Computed values

PW91 gives trigonal Cu₂GaInO₄ in P3̄m1 (remark: doubtful) a reciprocal of the direction-averaged inverse hole effective mass of 3.138 m₀.